| Formula | Space group | Functional | Result |
|---|---|---|---|
| tetragonal Al5N2P2Sb | I-4m2 | r2SCAN meta-GGA | ΔEf -0.63 eV/atom |
| cubic Co7Mn | Fm-3m | DFT (PBEsol) | unit-cell parameter a 6.954 angstrom; crystal density 9.232 g/cc; average nearest-neighbor distance ⟨dNN⟩ 2.459 angstrom; shortest Mn nearest-neighbour distance 2.459 angstrom; longest center-to-vertex distance in the Mn coordination polyhedron 2.459 angstrom |